Crystal; Symmetry; Case; Functional; Remark; Result
SnPbGe7Si; Cm, monoclinic; -; DFT (r2SCAN); -; "avg. distance from Sn to its 4 NNs 2.619 Å; avg. distance from Pb to its 4 NNs 2.678 Å"
NiAgIn4; P4/mmm; -; DFT (PBEsol); -; "density of states within about 0.2 eV of the Fermi energy 0.366 states/eV per atom; G_H 27.96 GPa; modulus of elasticity (Hill average) 74.67 GPa; elastic modulus C11 114.1 GPa; elastic modulus C12 55.76 GPa; elastic modulus C13 60.24 GPa"
Au2Bi2O2SSe; P4mm, tetragonal; -; DFT (LDA); -; volume per atom 17.8 Å3/atom
Zr3TiN2; Amm2; -; DFT (r2SCAN); -; ΔH_f -1.37 eV atom⁻¹
Hf5Cd; P4/mmm; +1% uniaxial strain along [100]; DFT (PBEsol); -; "density of states within about 0.2 eV of the Fermi energy 1.173 states/eV per atom; strain energy E_s 0.808 meV per atom; uniaxial stress (tension positive) 1.057 GPa"
Cu3Au-type TaIr3; -; -; DFT (PBEsol); -; "density of states within about 0.2 eV of the Fermi energy 0.359 states/eV per atom; Fermi-surface average of v_F 6.174 10⁵ m/s; direction-averaged ω_p 5.404 eV; ρ_0λ averaged over transport directions 13.04 10⁻¹⁶ Ω m²"
SrGeF6; Fm-3m; -; DFT (PBEsol); -; Poisson's ratio from the Hill-averaged bulk and shear moduli 0.330
MoNi2Zn; P4/mmm, tetragonal; -; PET-OMat-S (machine-learned potential); without LO-TO splitting; highest-frequency Γ mode without LO–TO splitting 252 1/cm
Be2Cd3STe4; R3m, rhombohedral; -; GW (G0W0 from r²SCAN); -; calculated band gap 1.48 eV
ilmenite-type MgSnO3; R-3; -; DFT (r2SCAN); -; volume per atom 11.3 Å3/atom
Ac4N2O3; C2/m, monoclinic; -; DFT (PBEsol); -; ΔH_f -2.27 eV atom⁻¹
Ti3Ru4Cu; Pmmm, orthorhombic; -; hybrid DFT (HSE06); doubtful: it includes the strain energy of another functional's geometry; ΔH_f -0.64 eV atom⁻¹
TaGe2; Fddd, orthorhombic; -; DFT (PBEsol); without LO-TO splitting; highest-frequency Γ mode without LO–TO splitting 268 1/cm
Zr5Si; Cmmm, orthorhombic; at the lattice parameters of Ta5Si; DFT (r2SCAN); -; "mean nearest-neighbour distance 2.759 Å; average nearest-neighbor distance at the 14-coordinate Zr site 3.018 Å"
ordered AlAs0.4Sb0.6; Imm2, orthorhombic; -; DFT (LDA); -; ΔH_f -0.30 eV atom⁻¹
PtPd; I4_1/amd, tetragonal; -; WC; -; "density of states within about 0.2 eV of the Fermi energy 1.954 states/eV per atom; Fermi-surface average of v_F 2.791 10⁵ m/s"